First-principles data

Calculations on the reaction Ti(OiPr)4 → Ti(OiPr)3* + OiPr* (dissociative adsorption) on bare Ge(100), with buckled dimers (p(2×2)) (1.28 nm² cell) with r2SCAN+rVV10 yield an interatomic distance of the newly created Ti-Ge bond in the reaction product of 2.59 Å and an interatomic distance of the newly created O-Ge bond in the reaction product of 1.81 Å.